Calculated properties

- AlH3 (R-3c): PET-OMAD-S (machine-learned potential) (remark: without LO-TO splitting) highest-frequency Γ mode without LO–TO splitting 1932 1/cm